Crystal & Symmetry & Case & Theory & Remark & Initial-state part of the Ga 2p shift (relative to the perfect crystal) [eV] \\
\hline
zinc blende GaAs & #216 & defect pair of a silicon substitutional on arsenic and a zinc substitutional on gallium, charge 0, atom: Ga with 1 Si at 2.38 Å and 3 As at 2.46 to 2.50 Å, 2.4 Å from the defect & r2SCAN ΔSCF & such values missed their lab check, which had only other elements; one k-point can split like atoms by about 0.3 eV & -0.31 \\